RuAl(110) (clean surface), surface Ru atom (bonded to 6 Al and 4 Ru, and to 3 C of the adsorbate; 0.1 Å above the adsorbate-free surface's top heavy atom) beside reacted hexafluorobutadiene (split into 3 × F (on Al and Ru) and C4F3 (on Al and Ru)), surface coverage 1.00 nm⁻² / r2SCAN ΔSCF on r2SCAN+rVV10 geometries (remark: its lab check passed, but had no case like this; other products may be lower) / core-level Ru 3d5/2 binding-energy shift (relative to the substrate's own line): 0.87 eV / initial-state part of the Ru 3d5/2 shift (relative to the substrate's own line): 0.80 eV / final-state (screening) part of the Ru 3d5/2 shift (relative to the substrate's own line): 0.07 eV
bixbyite Y₂O₃, H interstitial, charge 0, spin 1/2, about C3 symmetry, nucleus: Y with 6 O at 2.25 to 2.33 Å, 4.2 Å from the atom with the most spin, mean of 3 alike / HSE06 hybrid DFT (remark: this charge is never the stable one) / net spin on the atom (in its Voronoi cell): 0.000 electrons
AlMe2Cl adsorbed on hydroxylated α-Al2O3(0001), with 5.1 terminal OH and 5.1 bridging OH per nm², coverage 0.73 per nm², intact / ωB97M-V//r2SCAN+rVV10 (remark: not checked against measurements) / adsorption energy (against half a free [AlMe2Cl]2 molecule): -1.17 eV
OH on P's site in free-standing monolayer phosphorene / HSE06 hybrid DFT (remark: such sites, shapes and spins missed their lab check) / net spin moment (charge 0): 0.0 μB / net spin moment (charge -1): 1 μB
freestanding HfO₂ membrane with (011) faces and 3 cation layers, derived from the polar oIII polymorph (Pca2_1), polar c axis, bare surfaces, positive and negative faces defined by the polarization before relaxation / PBEsol on r2SCAN+rVV10 geometries (remark: not checked against measurements; the film left that phase as it relaxed, and what it became depends on the search) / excess energy per surface area (mean of both faces, relative to the crystal): 1.469 J/m² / energy relative to the bulk monoclinic (P21/c) phase: 1194.9 meV per cation / vacuum level at the polarization's positive face minus that at its negative face: -1.36 eV
In-Zn-O in the amorphous phase (In:Zn at. ratio 2:1), O atom (bonded to 3 In and 1 Zn at 2.00 to 2.28 Å), non-defective cell, melt-quench realization 1 / r2SCAN with semicore states (remark: such values missed their lab check; a learned potential made the glass) / quadrupole coupling C_Q of ¹⁷O: 1.51 MHz
reaction Mo((CH3)3CN)2(N(CH3)2)2* → Mo(CH3C(CH2)(CH3)N)((CH3)3CN)(N(CH3)2)2* + H* on Mo(110) precovered with 4.6 O per nm², lateral cell area: 1.75 nm² / harmonic transition-state theory on rev-vdW-DF2 (remark: this method missed its lab check on clean surfaces' barriers; may be too fast, as any rise to the separated fragments isn't counted) / log10 of the forward rate constant in s⁻¹ (200 °C): 2.0 / log10 of the forward rate constant in s⁻¹ (300 °C): 3.8 / log10 of the forward rate constant in s⁻¹ (400 °C): 5.0 / log10 of the reaction probability per collision from the gas (300 °C, if the layer doesn't block it): 0.0
isolated system of two neutral chromium atoms, spin-polarized (unrestricted), lowest state found / scalar-relativistic MP2 (remark: less sure, as one determinant describes the pair poorly; unlike r2SCAN's) / net number of unpaired spins (1.4 Å apart): 2
reactant complex (RC) for Si(CH₃)₃(OCH₃) + Si(NH₂)(OSiH₃)₃ → Si(CH₃)₃(NHSi(OSiH₃)₃) + CH₃OH (gas phase), singlet; second reactant: a molecular model of an amino group on oxide; surface modeled: silicon oxynitride / PBE0-D3(BJ)//ωB97X-D3(BJ) (remark: not checked against measurements) / enthalpy at 298 K relative to the separated reactants: -31.1 kJ/mol
pristine CoSi₂(111) terminated by a complete Si–Co–Si triple layer, C atom (bonded to 3 H and C) of intact adsorbed EtSH, surface coverage 0.91 nm⁻² / PBEsol ΔSCF on r2SCAN+rVV10 geometries (remark: its lab check passed, but had no case like this; the hole is probably overscreened in this small cell; a charge-transfer final state, so the main line may lie higher) / core-level C 1s binding energy (from the Fermi level, calibrated to one measured line): 285.37 eV
bare Si(100) in the p(2×2) buckled-dimer reconstruction, surface Si atom (bonded to 3 Si, and to O of the adsorbate; 0.7 Å below the adsorbate-free surface's top heavy atom) beside intact adsorbed SOCl2, surface coverage 0.85 nm⁻² / PBEsol ΔSCF on r2SCAN+rVV10 geometries (remark: its lab check passed, but had no case like this; at best metastable, as a reacted form is lower; a bond of the surface opens) / core-level Si 2p3/2 binding energy (from the vacuum level of the adsorbate-free surface, calibrated to one measured line): 105.36 eV / core-level Si 2p3/2 binding-energy shift (relative to the substrate's own line): 1.02 eV
the reaction CCHCHCCCH2CC* → CCHCHCCCHCC* + H* on Ir(211) / rev-vdW-DF2 (remark: not checked against measurements) / reaction energy (each species adsorbed separately): 0.01 eV